Calculated properties

tetragonal Zr2CuAl (space group P4/mmm, no. 123) was studied in SOGGA, where its electronic DOS in a window of about ±0.2 eV centered on the Fermi energy equals 0.561 states/eV per atom, its average Fermi velocity equals 3.825 10⁵ m/s, its arithmetic mean of the Voigt and Reuss shear moduli equals 55.15 GPa, its Young's modulus E in the Hill approximation equals 143.5 GPa, its elastic stiffness coefficient c11 equals 167.4 GPa and its elastic stiffness coefficient c12 equals 82.02 GPa. Within PBEsol+DMFT, monoclinic Fe2S3N (space group Pm, no. 6) is found to have a calculated E_gap of 0.00 eV. Within PET-MAD-S 1.6 (machine-learned potential), RbMgAuTe2 (space group I-4m2) is found to have a ΔH_f of -0.88 eV/atom. Within PBE0-1/3, CsAlS2 (space group C2/c) (-2.25% uniaxial strain along [010], other dimensions held) is found to have a calculated minimum direct band gap of 5.897 eV.